compound & system & theory & remark & core-level O 1s binding-energy shift (relative to its element's mean in the defect-free film) [eV] \\
\hline
InGaZnO4 in the amorphous state & O atom (neighbours Ga at 1.82 Å (which has 4 O), Zn at 1.98 Å (5 O), In at 2.26 Å (6 O), Zn at 2.29 Å (4 O); 3.9 Å from the defect) at interstitial H (charge -1; as H on metal; nearest metals Ga at 1.6 Å, Zn at 1.8 Å, Zn at 2.9 Å, Ga at 3.1 Å and Zn at 3.5 Å) & LAK ΔSCF on r2SCAN geometries & not checked against measurements; a learned potential made the glass; usually not the lowest form at this charge; includes a lasting rearrangement of the glass; without the cell's charged background, about 0.2 eV higher per unit of positive charge & 0.23 \\